Relaxed structures from a DFT study of N on O's site next to Sn on In's site in In2O3 (Ia-3)

They can include metastable forms and reference structures, such as a clean host or a free molecule. Learned potentials proposed many of the starting structures, and made any amorphous part.

A periodic cell (In63NO95Sn), relaxed in DD-r2SCAN (23.2% exact exchange):
160
Lattice="-10.079 0 10.079 -10.079 0 -10.079 0 -10.079 -10.079" pbc="T T T"
O -8.895 -8.972 -16.677
O -11.641 -8.895 -16.222
In -10.083 -7.559 -15.46
In -7.566 -9.733 -15.111
O -13.571 -8.891 -14.011
O -8.968 -8.515 -13.936
O -11.186 -6.585 -13.941
O -6.231 -8.973 -13.555
In -14.774 -10.073 -12.588
In -9.737 -10.074 -12.604
In -12.599 -7.554 -12.604
In -7.566 -7.557 -12.591
In -10.42 -5.037 -12.601
O -11.27 -8.964 -11.708
O -8.901 -6.149 -11.625
O -3.934 -8.519 -11.263
O -6.14 -6.593 -11.271
O -11.182 -3.467 -11.27
O -8.522 -8.89 -11.185
O -14.018 -8.518 -11.243
O -11.654 -6.203 -11.21
In -10.101 -7.559 -10.39
In -12.563 -9.715 -10.078
In -2.522 -9.737 -10.077
In -7.552 -5.376 -10.079
In -12.588 -4.691 -10.084
In -15.127 -7.561 -9.729
In -5.042 -7.56 -9.732
In -10.077 -2.513 -9.737
O -16.68 -8.89 -8.968
O -6.6 -8.893 -8.967
O -3.477 -6.234 -8.976
O -8.515 -3.833 -8.98
O -11.64 -1.19 -8.972
N -11.241 -8.485 -8.873
O -1.106 -8.522 -8.89
O -8.932 -6.565 -8.882
O -13.513 -6.241 -8.923
O -14.01 -3.499 -8.892
O -3.852 -8.979 -8.516
O -16.29 -6.146 -8.52
O -6.218 -6.149 -8.515
O -11.264 -3.933 -8.52
O -8.89 -1.1 -8.519
O -13.961 -8.895 -8.421
In -10.428 -10.043 -7.618
In -17.644 -7.559 -7.558
Sn -12.559 -7.567 -7.596
In -7.565 -7.561 -7.555
In -2.522 -7.561 -7.558
In -14.775 -5.04 -7.554
In -9.726 -5.039 -7.573
In -4.694 -5.039 -7.561
In -12.599 -2.525 -7.559
In -7.558 -2.516 -7.559
In -10.424 -0.001 -7.557
In -15.474 -10.075 -7.539
O -8.902 -8.977 -6.572
O -11.299 -6.168 -6.648
O -1.189 -6.152 -6.6
O -16.307 -3.94 -6.593
O -6.23 -3.934 -6.595
O -13.932 -1.122 -6.594
O -13.938 -6.679 -6.279
O -16.238 -8.509 -6.216
O -6.151 -8.523 -6.226
O -3.934 -6.595 -6.228
O -8.976 -3.486 -6.233
O -11.189 -1.563 -6.232
O -11.72 -8.817 -6.123
O -18.601 -6.226 -6.148
O -8.546 -6.228 -6.134
O -13.569 -3.88 -6.146
O -3.476 -3.846 -6.149
O -6.601 -1.186 -6.138
In -10.077 -7.571 -5.375
In -15.122 -2.522 -5.375
In -5.039 -2.522 -5.381
In -7.561 -9.741 -5.034
In -12.587 -5.387 -5.04
In -2.517 -5.378 -5.042
In -17.645 -4.698 -5.035
In -7.562 -4.698 -5.039
In -12.601 -0.344 -5.034
In -15.114 -7.573 -4.698
In -5.042 -7.559 -4.699
In -10.079 -2.52 -4.7
O -13.57 -8.896 -3.918
O -11.185 -6.594 -3.865
O -16.67 -6.231 -3.939
O -6.601 -6.229 -3.933
O -11.637 -3.854 -3.939
O -1.556 -3.838 -3.942
O -6.147 -3.482 -3.85
O -8.524 -1.189 -3.935
O -8.978 -8.522 -3.838
O -16.227 -3.484 -3.85
O -14.014 -1.56 -3.846
O -3.938 -1.557 -3.85
O -6.231 -8.973 -3.477
O -13.933 -6.147 -3.514
O -3.855 -6.143 -3.486
O -18.971 -3.929 -3.483
O -8.89 -3.934 -3.485
O -11.267 -1.118 -3.49
In -12.601 -7.563 -2.522
In -7.559 -7.56 -2.516
In -15.458 -5.039 -2.523
In -10.419 -5.039 -2.522
In -5.381 -5.037 -2.522
In -17.639 -2.52 -2.517
In -12.594 -2.514 -2.513
In -7.562 -2.518 -2.519
In -2.519 -2.515 -2.523
In -4.704 -0.002 -2.512
O -11.27 -8.974 -1.557
O -8.891 -6.145 -1.557
O -13.926 -3.933 -1.563
O -3.851 -3.932 -1.555
O -16.306 -1.105 -1.554
O -6.231 -1.109 -1.553
O -6.144 -6.593 -1.184
O -11.183 -3.493 -1.194
O -19.05 -1.553 -1.188
O -8.976 -1.561 -1.193
O -8.521 -8.888 -1.1
O -11.64 -6.233 -1.118
O -6.597 -3.851 -1.107
O -16.669 -3.847 -1.106
O -13.557 -1.171 -1.099
O -3.484 -1.189 -1.103
In -10.08 -7.56 -0.342
In -15.111 -2.513 -0.339
In -5.041 -2.521 -0.34
In -7.559 -5.379 -0.002
In -12.598 -4.702 -0.001
In -17.637 -0.341 0.002
In -7.566 -0.34 0
In -10.078 -2.529 0.339
O -8.518 -3.855 1.109
O -11.65 -1.248 1.076
O -8.965 -6.599 1.186
O -14.015 -3.488 1.187
O -6.141 -1.562 1.193
O -16.219 -1.55 1.195
O -11.268 -3.955 1.558
O -8.885 -1.112 1.555
In -9.738 -5.044 2.52
In -12.591 -2.518 2.515
In -7.563 -2.518 2.522
In -5.383 -0.004 2.522
O -13.934 -1.108 3.48
O -11.178 -1.505 3.837
O -8.978 -3.48 3.851
O -6.597 -1.192 3.938
In -12.609 -0.337 5.036
In -10.083 -2.504 5.369
O -8.522 -1.19 6.15
O -11.272 -1.096 6.59
In -9.739 -0.001 7.564

A periodic cell (In63NO95Sn, charge +2), relaxed in r2SCAN:
160
Lattice="-10.1569 0 10.1569 -10.1569 0 -10.1569 0 -10.1569 -10.1569" pbc="T T T"
O -8.948 -9.053 -16.824
O -11.726 -8.955 -16.356
In -10.158 -7.617 -15.6
In -7.607 -9.82 -15.253
O -13.682 -8.958 -14.141
O -9.044 -8.577 -14.043
O -11.266 -6.644 -14.047
O -6.264 -9.046 -13.686
In -4.73 -10.155 -12.698
In -12.736 -7.607 -12.745
In -7.587 -7.622 -12.724
In -10.511 -5.062 -12.71
O -11.41 -9.094 -11.729
O -8.948 -6.175 -11.623
O -14.148 -8.585 -11.384
O -6.178 -6.636 -11.371
O -11.28 -3.518 -11.357
O -8.577 -8.958 -11.328
O -3.976 -8.59 -11.347
O -11.75 -6.281 -11.327
In -10.189 -7.653 -10.71
In -12.781 -9.836 -10.238
In -7.532 -5.367 -10.219
In -12.71 -4.727 -10.173
In -2.545 -9.82 -10.149
In -15.222 -7.595 -9.816
In -5.105 -7.634 -9.813
In -10.167 -2.57 -9.806
O -13.651 -6.264 -9.05
O -16.749 -8.97 -9.041
O -6.692 -8.955 -9.028
O -3.578 -6.255 -9.04
O -8.634 -4.057 -9.009
O -14.13 -3.502 -8.959
O -11.722 -1.205 -9.042
O -1.131 -8.588 -8.949
N -10.75 -8.247 -8.722
O -13.919 -9.02 -8.61
O -3.908 -9.036 -8.587
O -9.591 -7.166 -8.611
O -16.425 -6.193 -8.587
O -6.411 -6.216 -8.596
O -11.371 -3.979 -8.58
O -8.957 -1.186 -8.579
In -15.546 -10.148 -7.626
Sn -10.438 -10.092 -7.576
In -7.635 -7.678 -7.557
In -17.764 -7.615 -7.621
In -2.558 -7.618 -7.62
In -12.632 -7.546 -7.62
In -14.889 -5.075 -7.613
In -4.758 -5.073 -7.625
In -7.61 -2.565 -7.61
In -12.706 -2.537 -7.618
In -10.499 -0.013 -7.62
In -9.879 -5.072 -7.532
O -1.214 -6.179 -6.673
O -6.277 -3.978 -6.652
O -14.04 -1.115 -6.652
O -16.437 -3.971 -6.646
O -8.957 -9.131 -6.545
O -11.362 -6.16 -6.524
O -16.333 -8.593 -6.292
O -6.203 -8.608 -6.26
O -14.102 -6.654 -6.286
O -3.987 -6.633 -6.292
O -9.034 -3.515 -6.263
O -11.272 -1.578 -6.276
O -11.684 -8.987 -6.212
O -18.75 -6.277 -6.197
O -8.585 -6.294 -6.202
O -13.668 -3.88 -6.186
O -3.504 -3.854 -6.206
O -6.624 -1.204 -6.205
In -15.232 -2.546 -5.424
In -5.075 -2.535 -5.419
In -10.152 -7.602 -5.345
In -2.541 -5.407 -5.099
In -17.776 -4.742 -5.08
In -7.617 -4.738 -5.063
In -12.695 -0.342 -5.09
In -7.586 -9.846 -5.012
In -12.72 -5.407 -5.032
In -15.219 -7.626 -4.75
In -5.094 -7.6 -4.741
In -10.158 -2.541 -4.73
O -13.647 -8.947 -3.958
O -16.798 -6.278 -3.967
O -6.664 -6.278 -3.955
O -1.565 -3.862 -3.986
O -8.578 -1.2 -3.967
O -11.719 -3.881 -3.942
O -16.354 -3.507 -3.884
O -6.194 -3.506 -3.886
O -14.117 -1.57 -3.885
O -3.957 -1.561 -3.889
O -9.034 -8.594 -3.843
O -11.273 -6.648 -3.821
O -6.277 -9.025 -3.493
O -14.04 -6.205 -3.504
O -3.891 -6.174 -3.536
O -19.108 -3.984 -3.492
O -8.961 -3.958 -3.496
O -11.356 -1.114 -3.513
In -15.558 -5.064 -2.57
In -12.696 -2.549 -2.554
In -14.91 -0.012 -2.571
In -9.804 -0.021 -2.572
In -12.699 -7.612 -2.504
In -7.62 -7.614 -2.507
In -10.497 -5.069 -2.505
In -5.429 -5.071 -2.539
In -17.773 -2.532 -2.542
In -7.611 -2.537 -2.538
In -2.546 -2.536 -2.544
O -11.359 -9.043 -1.553
O -14.034 -3.964 -1.57
O -3.885 -3.958 -1.577
O -16.433 -1.108 -1.569
O -6.278 -1.105 -1.57
O -8.961 -6.192 -1.547
O -6.189 -6.634 -1.192
O -11.279 -3.477 -1.172
O -19.196 -1.593 -1.177
O -9.037 -1.549 -1.173
O -8.588 -8.967 -1.08
O -11.731 -6.261 -1.073
O -6.653 -3.87 -1.112
O -16.78 -3.847 -1.132
O -13.674 -1.226 -1.129
O -3.51 -1.199 -1.118
In -10.16 -7.615 -0.322
In -15.231 -2.532 -0.348
In -5.085 -2.533 -0.341
In -7.617 -5.408 0.01
In -12.707 -4.718 0.013
In -17.769 -0.354 0.014
In -7.617 -0.333 -0.012
In -10.149 -2.514 0.351
O -8.595 -3.852 1.124
O -9.038 -6.633 1.209
O -14.108 -3.476 1.203
O -16.35 -1.586 1.204
O -6.231 -1.56 1.197
O -11.672 -0.966 1.178
O -11.355 -3.871 1.583
O -8.997 -1.066 1.631
In -9.818 -5.064 2.541
In -12.694 -2.498 2.549
In -5.429 -0.013 2.547
In -7.613 -2.544 2.559
O -14.003 -1.088 3.51
O -11.175 -1.483 3.82
O -9.046 -3.506 3.893
O -6.648 -1.207 3.977
In -12.691 -0.326 5.099
In -10.143 -2.533 5.427
O -8.593 -1.207 6.223
O -11.348 -1.118 6.631
In -9.82 -0.005 7.651

A periodic cell (In63NO95Sn, charge +1, net moment 1 μB), relaxed in r2SCAN:
160
Lattice="-10.1569 0 10.1569 -10.1569 0 -10.1569 0 -10.1569 -10.1569" pbc="T T T"
In -10.502 -10.152 -17.774
O -8.957 -9.039 -16.803
O -11.73 -8.958 -16.351
In -10.158 -7.618 -15.577
In -7.624 -9.813 -15.229
O -13.664 -8.959 -14.099
O -9.045 -8.585 -14.029
O -11.276 -6.654 -14.029
O -6.276 -9.044 -13.659
In -9.814 -10.153 -12.685
In -12.698 -7.616 -12.686
In -7.62 -7.617 -12.692
In -10.5 -5.079 -12.7
O -11.351 -9.036 -11.671
O -8.962 -6.193 -11.724
O -3.961 -8.584 -11.36
O -6.193 -6.648 -11.356
O -11.264 -3.51 -11.358
O -8.592 -8.957 -11.26
O -14.117 -8.589 -11.322
O -11.732 -6.278 -11.259
In -10.155 -7.606 -10.495
In -2.538 -9.808 -10.16
In -7.615 -5.42 -10.159
In -12.676 -4.724 -10.154
In -12.709 -9.816 -10.15
In -15.247 -7.614 -9.813
In -5.081 -7.62 -9.813
In -10.155 -2.527 -9.816
O -16.782 -8.962 -9.034
O -6.656 -8.963 -9.038
O -1.116 -8.582 -8.963
O -9.052 -6.651 -8.958
O -13.587 -6.315 -8.982
O -3.512 -6.277 -9.041
O -8.586 -3.879 -9.045
O -14.115 -3.537 -8.963
O -11.731 -1.192 -9.041
O -11.314 -8.537 -8.87
O -3.886 -9.042 -8.589
O -16.401 -6.194 -8.592
O -6.286 -6.2 -8.585
O -11.351 -3.943 -8.591
O -8.958 -1.11 -8.586
O -14.01 -8.981 -8.522
In -17.772 -7.617 -7.613
Sn -12.712 -7.597 -7.597
In -7.63 -7.62 -7.622
In -2.541 -7.618 -7.619
In -14.897 -5.059 -7.611
In -9.814 -5.064 -7.631
In -4.738 -5.085 -7.618
In -12.697 -2.531 -7.616
In -7.62 -2.538 -7.618
O -9.001 -9.058 -6.657
O -11.418 -6.174 -6.726
O -6.285 -3.972 -6.652
O -1.197 -6.194 -6.648
O -16.435 -3.965 -6.642
O -14.043 -1.12 -6.645
O -16.348 -8.582 -6.27
O -6.224 -8.585 -6.272
O -14.096 -6.687 -6.308
O -3.968 -6.657 -6.274
O -9.047 -3.511 -6.277
O -11.277 -1.567 -6.272
O -18.741 -6.275 -6.195
O -8.625 -6.28 -6.197
O -13.676 -3.889 -6.194
O -3.507 -3.887 -6.197
O -6.654 -1.198 -6.188
N -11.852 -8.854 -6.122
In -10.156 -7.608 -5.404
In -5.087 -2.553 -5.429
In -15.243 -2.53 -5.414
In -7.62 -9.818 -5.071
In -12.695 -5.395 -5.067
In -2.542 -5.429 -5.078
In -17.781 -4.734 -5.073
In -7.627 -4.738 -5.08
In -12.697 -0.339 -5.074
In -15.242 -7.623 -4.725
In -5.083 -7.62 -4.733
In -10.155 -2.526 -4.733
O -13.662 -8.948 -3.967
O -16.805 -6.278 -3.964
O -6.656 -6.277 -3.968
O -11.726 -3.86 -3.963
O -1.571 -3.883 -3.97
O -8.59 -1.194 -3.958
O -9.034 -8.585 -3.881
O -11.275 -6.611 -3.894
O -16.356 -3.507 -3.881
O -6.196 -3.513 -3.884
O -14.121 -1.566 -3.878
O -3.971 -1.574 -3.883
O -6.273 -9.041 -3.506
O -14.042 -6.188 -3.535
O -3.884 -6.199 -3.504
O -19.117 -3.963 -3.508
O -8.96 -3.959 -3.511
O -11.358 -1.098 -3.497
In -12.693 -7.608 -2.542
In -7.617 -7.617 -2.538
In -15.582 -5.076 -2.542
In -10.496 -5.065 -2.534
In -5.423 -5.076 -2.546
In -17.777 -2.538 -2.537
In -12.699 -2.53 -2.536
In -7.615 -2.54 -2.545
In -2.537 -2.546 -2.538
In -14.896 -0.002 -2.535
In -4.734 -0.001 -2.534
O -11.353 -9.035 -1.58
O -8.959 -6.192 -1.571
O -14.039 -3.962 -1.576
O -3.874 -3.973 -1.563
O -16.434 -1.116 -1.567
O -6.271 -1.12 -1.573
O -6.188 -6.647 -1.198
O -11.278 -3.505 -1.199
O -19.199 -1.564 -1.199
O -9.036 -1.572 -1.201
O -8.582 -8.957 -1.112
O -11.726 -6.272 -1.122
O -16.807 -3.881 -1.118
O -6.645 -3.882 -1.12
O -13.671 -1.195 -1.104
O -3.505 -1.201 -1.118
In -10.154 -7.616 -0.345
In -15.242 -2.544 -0.343
In -5.074 -2.546 -0.347
In -7.615 -5.422 -0.006
In -12.702 -4.738 -0.004
In -17.773 -0.342 0.001
In -7.603 -0.349 -0.011
In -10.145 -2.555 0.329
O -8.581 -3.889 1.116
O -11.716 -1.177 1.11
O -9.024 -6.651 1.197
O -14.121 -3.512 1.193
O -16.348 -1.564 1.201
O -6.184 -1.578 1.196
O -11.35 -3.954 1.564
O -8.945 -1.132 1.55
In -9.812 -5.081 2.54
In -12.7 -2.55 2.53
In -7.609 -2.549 2.536
In -10.464 -0.051 2.515
In -5.426 0.001 2.539
In -15.587 -0.004 2.556
O -14.05 -1.142 3.49
O -9.044 -3.504 3.878
O -11.26 -1.55 3.861
O -6.655 -1.196 3.959
In -12.721 -0.385 5.084
In -10.154 -2.541 5.423
O -8.59 -1.197 6.195
O -11.356 -1.128 6.643
In -9.816 0 7.616
